Simulation summary

Cs2BaP2O7 (P21/c) was studied in DFT-r2SCAN, where its mean Bader basin volume V_Bader of Cs equals 35.2 Å³, its mean Bader basin volume V_Bader of Ba equals 25.4 Å³, its mean Bader basin volume V_Bader of P equals 2.9 Å³ and its mean Bader basin volume V_Bader of O equals 17.6 Å³.